| crystal | symmetry | method | V/N [Å³ per atom] |
|---|---|---|---|
| Ge5Si5C2 | Cm | DFT (PBEsol) | 18 |